crystal; functional; remark; result
1L-PtSTe/1L-WSSe; r²SCAN+rVV10; -; "areal binding energy 16.0 meV/Å^2; d_int 3.74 Å; interfacial dipole shift -0.00913 eV"
1L-PdSe2/1L-PtSSe; r²SCAN+rVV10 with HSE06 band edges; -; conduction band offset E_c(PdSe2) − E_c(PtSSe) 0.175 eV
Pmn21 Cu2MgSiSe4(010) on F-43m ZnS(111)A; r²SCAN+rVV10; -; "ideal work of separation (W_sep) 0.525 J/m²; minimum atom–atom distance between film and substrate 2.32 Å; interface dipole (ID) 0.254 eV"
PbZrO3(001) deposited on AlSb(100); r²SCAN+rVV10 with HSE06 band edges; -; "valence band offset E_v(PbZrO3) − E_v(AlSb) -2.79 eV; conduction band offset E_c(PbZrO3) − E_c(AlSb) -0.806 eV"
LaGaO3/CaHfxTi1−xO3 (x = 0.75) interface on SrTiO3(001); a dielectric-dependent hybrid+SOC; -; "valence band offset E_v(LaGaO3) − E_v(CaHf0.75Ti0.25O3) 0.0744 eV; computed E_g(LaGaO3) 5.78 eV; computed E_g(CaHf0.75Ti0.25O3) 5.10 eV"
1L-ZrSe2/1L-MoTeS; r²SCAN+rVV10; -; "areal binding energy 15.7 meV/Å^2; d_int 3.35 Å; interfacial dipole shift -0.00260 eV"
AlAs(110)/CaGa2As2(11-20) stack; r²SCAN+rVV10; -; "ideal work of separation (W_sep) 0.958 J/m²; minimum atom–atom distance between film and substrate 2.44 Å; interface dipole (ID) 0.780 eV"
SrxPb1−xTiO3 (x = 0.5)/LaAlxSc1−xO3 (x = 0.5) interface on BaTiO3(001); a dielectric-dependent hybrid+SOC; this method failed a lab check: barrier for electrons; conduction band offset E_c(LaAl0.5Sc0.5O3) − E_c(Sr0.5Pb0.5TiO3) 2.60 eV
SiSe2(010) with a NbAs(101) overlayer; r²SCAN+rVV10 with HSE06 band edges; this method failed a lab check: a barrier's change between two metals on one substrate; "Schottky barrier Φ_n 1.09 eV; Schottky barrier Φ_p 1.57 eV"
AlInAs2(001) [zincblende (100)] deposited on FeAs2(101); r²SCAN+rVV10 with HSE06 band edges; -; "valence band offset E_v(AlInAs2) − E_v(FeAs2) -0.357 eV; conduction band offset E_c(AlInAs2) − E_c(FeAs2) -0.283 eV"
InxGa1−xSb (x = 0.25)/AlxGa1−xSb (x = 0.5625) interface on In0.25Ga0.75Sb(001); HSE06+SOC; -; "conduction band offset E_c(Al0.5625Ga0.4375Sb) − E_c(In0.25Ga0.75Sb) 0.581 eV; valence band offset E_v(In0.25Ga0.75Sb) − E_v(Al0.5625Ga0.4375Sb) 0.238 eV; computed E_g(In0.25Ga0.75Sb) 0.320 eV; computed E_g(Al0.5625Ga0.4375Sb) 1.14 eV"
GeAsSe(001) with a LaBi(100) overlayer; r²SCAN+rVV10 with HSE06 band edges; this method failed a lab check: a barrier's change between two metals on one substrate; "Schottky barrier Φ_n 0.416 eV; Schottky barrier Φ_p 1.86 eV"